First-principles data

Mn4FeGe3 (P-31m) by DFT (r2SCAN) → average Bader charge of Mn 0.53 e, average Bader charge of Fe 0.12 e, average Bader charge of Ge -0.74 e
SrFe2As2 (Sr-122) (I4/mmm) by hybrid DFT (HSE06) → me* (lightest direction) 0.21 m₀, me* (heaviest direction) 0.29 m₀, density-of-states mass of conduction electrons 0.27 m₀, 300 K effective density of conduction-band states NC 3.6e+18 per cm³, hole effective mass mp* 0.63 m₀, smallest principal hole effective mass 0.44 m₀
Mg4InBi (P4/mmm) by DFT (r2SCAN) → atomic volume 26.8 Å3/atom
NiPt3Ge2 (Ibam) by DFT (r2SCAN) → average Bader charge of Ni 0.07 e, average Bader charge of Pt -0.44 e, average Bader charge of Ge 0.62 e
CoNiPd2As2 (Ibam) by DFT (r2SCAN) → zz component of the Co electric-field-gradient tensor in its principal axis system -0.86 ×10²¹ V/m², EFG asymmetry parameter η at the Co site 0.01, Co quadrupolar coupling constant CQ (absolute value) 8.76 MHz, highest nuclear quadrupole resonance frequency of cobalt 1.88 MHz, zz component of the Ni electric-field-gradient tensor in its principal axis system -0.77 ×10²¹ V/m², EFG asymmetry parameter η at the Ni site 0.50
YNi3As2 (P-3m1) by DFT (r2SCAN) → shortest Ni–As bond length 2.33 Å, shortest Ni–Ni bond length 2.52 Å, shortest Y–As bond length 2.94 Å
Sc6Ni5Ge (Immm) by DFT (r2SCAN) → atomic volume 16.1 Å3/atom
Fe3NbV2(PO4)6 (R3) by r²SCAN+U → linear pressure coefficient of Eg -16.7 meV/GPa, theoretical band gap volume deformation potential 2.28 eV, theoretical change in the smallest direct energy gap per unit volumetric strain 2.19 eV, logarithmic volume derivative of the magnetic moment 0.17, B 136 GPa